Computed values

crystal  space group  system  method  remark  a_iso(⁹¹Zr) [MHz]
baddeleyite (zirconium oxide)  -  Cl_O–Si_Zr center, charge 0, spin 1/2, on the O site with 3 Zr at a mean 2.09 Å, about C1 symmetry, nucleus: Zr with 7 O at 2.05 to 2.31 Å, 3.3 Å from the atom with the most spin  PBEsol on HSE06 geometries  hardly checked against measurements for such a metal; this charge is never the stable one; much of the isotropic part may be the PAW potential's error; the isotropic part is numerically unsure by about 3 MHz; the orbital term is left out, and may be large; the isotropic part lacks core polarization  8.56
HfZrO4  Pc  Al on Hf's site next to interstitial H, polar orthorhombic phase, Hf and Zr in alternate (001) planes, charge -1, spin 1/2, about C1 symmetry, nucleus: Zr with 7 O at 2.07 to 2.25 Å, 3.54 Å from the atom with the most spin  HSE06  hardly checked against measurements for such a metal; this charge is never the stable one; much of the isotropic part may be the PAW potential's error; the isotropic part is numerically unsure by about 3 MHz; the orbital term is left out, and may be large; the isotropic part lacks core polarization  -14.5